Simulation summary

We ran PBEsol on CdLiNaSiO4 in Pmm2 (remark: doubtful) and found that its direction-averaged hole mass mh (harmonic mean) is 1.404 mₑ.